| compound | space group | system | functional | remark | result |
|---|---|---|---|---|---|
| cubic BAs | F-43m | interstitial Al | HSE06 | a lower state may be missing; a less sure level; this method missed its lab check | transition level above valence band (+3/+2) 0.53 eV; transition level below conduction band (+3/+2) 1.30 eV; transition level above valence band (+2/+1) 0.95 eV; transition level below conduction band (+2/+1) 0.88 eV |
| wurtzite BeO | P63mc, #186 | Sb_Be center | HSE06 | not converged with the cell's size; a charge may not be stable; the host's gap may be too narrow | transition level above valence band (-3/-4) 8.86 eV; transition level below conduction band (-3/-4) 0.71 eV |
| beta-Ga2O3 | C2/m, #12 | (O_i–O_i) defect complex, in its lowest form at each charge | HSE06 | not checked against measurements | transition level above valence band (0/-2) 2.89 eV; pressure coefficient of the transition level's height above the valence band (0/-2) -10 meV/GPa; pressure coefficient of the transition level's depth below the conduction band (0/-2) 57 meV/GPa |
| monoclinic HfO2 | P21/c | interstitial Cu, in its lowest form at each charge | r2SCAN | not checked against measurements | transition level above valence band (+1/-1) 4.02 eV; pressure coefficient of the transition level's height above the valence band (+1/-1) 21 meV/GPa; pressure coefficient of the transition level's depth below the conduction band (+1/-1) -15 meV/GPa |
| zinc-blende GeSi | - | Ag_i center | DD-RSH-CAM | a lower state may be missing; a less sure level; may be too deep; less sure for a partly filled d or f shell; this method missed its lab check | transition level above valence band (+1/0) 0.96 eV; transition level below conduction band (+1/0) 0.04 eV |
| ZnInGaO4 | R3m | Hf on In's site | DD-RSH-CAM + a hydrogenic model with r2SCAN's band mass | spin-orbit coupling matters here, and is left out; less sure for a partly filled d or f shell; the host's gap may be too wide; this method missed its lab check | transition level above valence band (+1/0) 4.44 eV; transition level below conduction band (+1/0) 0.03 eV |
| extra Na atom in OSG (SiCOH) in which one quarter of the bridges are CH2 | - | mean over cells' lowest sites | r2SCAN+rVV10 on r2SCAN geometries | not checked against measurements; the glass is a bond-switching model; charge or spin leaves the guest in some cells | transition level above valence band (+1/0) 4.64 eV |
| HfZrO4 (hafnium zirconium oxide) | Pc, #7 | (V_O–Si_Hf) defect complex, an ordered alloy, in its lowest form at each charge | HSE06 | its two charges lie on unlike sites or axes; not checked against measurements | transition level above valence band (+2/0) 4.17 eV; pressure coefficient of the transition level's height above the valence band (+2/0) 25 meV/GPa; pressure coefficient of the transition level's depth below the conduction band (+2/0) -14 meV/GPa |